Computed values

We ran DFT (PBEsol) on güggenite (MgCu2O3) (biaxial ε∥ = +1.5%, (001) plane) and found that its largest O–ligand distance in the first coordination shell is 2.141 Å and its relative change in the (001) interplanar spacing is -1.349 %.

When TiWO5 [Pmn2_1, No. 31] (+1% [010] uniaxial strain) is calculated with DFT (PBE), the largest O–ligand distance in the first coordination shell is 2.008 Å and the avg. transverse strain εT is -0.167 %.

When m-HfO2 (biaxial ε∥ = -2%, (001) plane) is calculated with DFT (PBE), the largest O–ligand distance in the first coordination shell is 2.299 Å and the relative change in the (001) interplanar spacing is 1.929 %.

When SiO2 [C2/c] (-2.25% uniaxial strain along [100]) is calculated with DFT (r2SCAN), the largest O–ligand distance in the first coordination shell is 1.616 Å.

When K2WO4 [C2/m] (-0.8% biaxial strain in the (001) plane) is calculated with DFT (PBEsol), the largest O–ligand distance in the first coordination shell is 1.786 Å and the relative change in the (001) interplanar spacing is 0.386 %.

We ran DFT (PBEsol) on B-Nb2O5 [C2/c] (-0.5% uniaxial strain along [100]) and found that its largest O–ligand distance in the first coordination shell is 2.203 Å and its avg. transverse strain εT is 0.155 %.

We ran DFT (PBEsol) on KNaBi2Hf4O12 [Pmm2, No. 25] (biaxial ε∥ = +0.5%, (100) plane) and found that its largest O–ligand distance in the first coordination shell is 2.181 Å and its relative change in the (100) interplanar spacing is -0.403 %.

When AuAlSb4O12 [P2/m, No. 10] (biaxial ε∥ = +0.8%, (010) plane) is calculated with DFT (PBE), the largest O–ligand distance in the first coordination shell is 2.275 Å and the relative change in the (010) interplanar spacing is -0.720 %.

When Ruddlesden–Popper Sr3Ir2O7 [Ccce, No. 68] (-2% [100] uniaxial strain) is calculated with DFT (r2SCAN), the largest O–ligand distance in the first coordination shell is 2.044 Å and the avg. transverse strain εT is 0.744 %.

When GeSi2O6 [C2, No. 5] is calculated with DFT (PBEsol) (remark: doubtful), the largest O–ligand distance in the first coordination shell is 1.760 Å.

We ran DFT (PBE) on HfZrO4 [Pmmn] (-0.8% biaxial strain in the (001) plane) and found that its largest O–ligand distance in the first coordination shell is 2.069 Å and its relative change in the (001) interplanar spacing is 0.354 %.

We ran rVV10 on SnO [Pmn2_1, No. 31] (biaxial ε∥ = -2.4%, (010) plane) and found that its largest O–ligand distance in the first coordination shell is 2.183 Å and its relative change in the (010) interplanar spacing is 1.196 %.

When Ag2PdP2O7 [C2/c] (-1% biaxial strain in the (010) plane) is calculated with DFT (PBE), the largest O–ligand distance in the first coordination shell is 1.623 Å and the relative change in the (010) interplanar spacing is 1.734 %.

We ran PBE+D3(BJ) on LiO8 [C2/m, No. 12] (biaxial ε∥ = -1%, (001) plane) and found that its largest O–ligand distance in the first coordination shell is 1.257 Å and its relative change in the (001) interplanar spacing is 0.428 %.

We ran DFT (PBEsol) on Hf3WO8 [Pmmm, No. 47] and found that its largest O–ligand distance in the first coordination shell is 2.595 Å.

When WTiO4 [Cmmm, No. 65] (+1.2% [100] uniaxial strain) is calculated with DFT (PBE), the largest O–ligand distance in the first coordination shell is 2.032 Å and the avg. transverse strain εT is -0.234 %.

When Si2P2O [Cmc21] (-1% biaxial strain in the (001) plane) is calculated with DFT (PBE), the largest O–ligand distance in the first coordination shell is 1.683 Å and the relative change in the (001) interplanar spacing is 0.155 %.

We ran DFT (PBEsol) on SnSi2O6 [C2, No. 5] (biaxial ε∥ = +0.75%, (001) plane) and found that its largest O–ligand distance in the first coordination shell is 1.648 Å and its relative change in the (001) interplanar spacing is -0.298 %.

When Ti3VO8 [Immm, No. 71] (+0.5% [010] uniaxial strain) is calculated with DFT (PBE), the largest O–ligand distance in the first coordination shell is 2.009 Å and the avg. transverse strain εT is -0.062 %.

When AlNbO4 [P21/c] (at 3 GPa) is calculated with DFT (PBEsol), the largest O–ligand distance in the first coordination shell is 2.023 Å and the ΔV/V0 is -1.163 %.

We ran DFT (PBE) on GeSiO4 [Cmmm] (+1.5% uniaxial strain along [100]) and found that its largest O–ligand distance in the first coordination shell is 1.964 Å and its avg. transverse strain εT is -0.161 %.

When MnC2O6 [P2_1/c, No. 14] (biaxial ε∥ = -1.2%, (001) plane) is calculated with r²SCAN+D3(BJ), the largest O–ligand distance in the first coordination shell is 1.299 Å and the relative change in the (001) interplanar spacing is 1.013 %.

When TiIrO4 [Pmmm] (+2% uniaxial strain along [010]) is calculated with DFT (PBE), the largest O–ligand distance in the first coordination shell is 2.017 Å and the avg. transverse strain εT is -0.297 %.

When Sn2GeSiO8 [Cmm2, No. 35] (biaxial ε∥ = -1%, (001) plane) is calculated with DFT (PBE), the largest O–ligand distance in the first coordination shell is 2.076 Å and the relative change in the (001) interplanar spacing is 0.621 %.